Computed values

Compound  Space group  System  Method  Remark  Result
rutile O2Sn  -  cobalt dopant on a tin site (Co_Sn), spin magnetic moments of 3 and 4 μB in charge states 0 and -1, respectively, metastable in charge state 0  DD-r²SCAN + one-dimensional multiphonon theory with HSE06 coupling  from an extrapolated curve; other routes probably dominate; such values missed their lab check badly, and real capture can be far faster  direct non-radiative multiphonon capture cross-section for holes at 300 K, defect initially in charge state -1 4.4e-18 cm²
HfO4Zr  Pc  silver dopant on a hafnium site (Ag_Hf), net spin moment: 1 μB for charge -2, 0 μB for charge -3  r²SCAN + one-dimensional multiphonon theory with HSE06 coupling  the host also self-traps holes; from an extrapolated curve; other routes probably dominate; depends on where the coupling is taken; such values missed their lab check badly, and real capture can be far faster  direct non-radiative multiphonon capture cross-section for holes at 300 K, defect initially in charge state -3 6.4e-19 cm²